Computed values

Task: estimate the r²SCAN result for IrPtAl2 (space group Cmmm).
Answer: density of states within about 0.2 eV of the Fermi level 0.219 states/eV per atom, mean Fermi velocity 9.724 10⁵ m/s, Drude plasma energy (mean over directions) 6.760 eV and resistivity times mean free path, ρλ (mean over directions) 12.14 10⁻¹⁶ Ω m²

Task: estimate the r²SCAN result for Ti2Al (space group P63/mmc).
Answer: density of states within about 0.2 eV of the Fermi level 1.029 states/eV per atom, Drude plasma energy (mean over directions) 3.224 eV, Drude plasma energy (in the basal plane) 2.856 eV, Drude plasma energy (along c) 3.856 eV, resistivity times mean free path, ρλ (mean over directions) 13.12 10⁻¹⁶ Ω m² and resistivity times mean free path, ρλ (in the basal plane) 15.78 10⁻¹⁶ Ω m²

Q: What does WC give for HfNbCN (space group Pmma)?
A: The density of states within about 0.2 eV of the Fermi level is 0.312 states/eV per atom.

Q: What does r²SCAN give for C4 Ge1 Si3 Ta2 (space group I-4m2) (ε_biax = -1.5% in the (110) plane)?
A: The density of states within about 0.2 eV of the Fermi level is 0.523 states/eV per atom, the energy relative to the unstrained cell is 4.532 meV/atom and the mean in-plane stress, positive in tension is -3.641 GPa.